DFT results

DFT (PBE) run on Sn3GeO8 (P2/m) finished: mean electron effective mass = 0.16 m_e
PET-OMat-S (machine-learned potential) run on MgZn2O3 (Cm), under biaxial strain of -2% in the (001) plane finished: volume = 12.1 Å³/atom
GW (G₀W₀@PBE) run on AlBN2 (P-4m2), under biaxial strain of -1% in the (100) plane finished: calculated smallest direct gap = 4.381 eV
DFT (PBEsol) run on rutile manganous fluoride (P4_2/mnm), under biaxial strain of +1.2% in the (001) plane (remark: not the ground state) finished: lattice constant a = 4.950 Å, lattice constant c = 3.279 Å, density = 3.841 g/cm³, mean distance to the nearest neighbour = 2.134 Å, shortest distance from F to its first shell of neighbours = 2.134 Å, longest distance from F to its first shell of neighbours = 2.135 Å; vs experiment: unstrained MnF2 (P42/mnm): density = 3.98 g/cm³ (given as specific gravity); unstrained MnF2 (rutile, P42/mnm): a = 4.87, c = 3.28 Å
MACE-MPA-0 (machine-learned potential) run on Fe2Pt3Ni3 (Cmmm), at 15 GPa finished: volume = 12.4 Å³/atom
PET-MAD-S 1.6+D3(BJ) (machine-learned potential) run on GeMoP2F4 (Amm2) finished: formation energy = -1.22 eV/atom
PET-OMAD-S+D3(BJ) (machine-learned potential) run on MgCdZn2Se4 (Pm) finished: bulk modulus = 58 GPa
PET-MAD-S 1.6 (machine-learned potential) run on KCaCO3F (P-6m2), under biaxial strain of -1% in the (0001) plane finished: energy relative to the unstrained cell = 1.227 meV/atom, mean in-plane stress, positive in tension = -1.423 GPa
DFT-LDA run on Y3Pd4 (R-3), +4.5% uniaxial strain along [0001] finished: volume = 19.6 Å³/atom
PBE+U run on Co4InAlO7 (P6_3/mmc) finished: net magnetic moment = 0.00 μB/atom
DFT (PBEsol) run on Co6GeSi5 (Pmm2), -0.75% uniaxial strain along [001] finished: volume = 11.1 Å³/atom
DFT-LDA run on AuMn2TiO4 (Pmmm) finished: lattice constant a = 2.971 Å, lattice constant b = 4.020 Å, lattice constant c = 7.470 Å, density = 7.794 g/cm³, mean distance to the nearest neighbour = 2.022 Å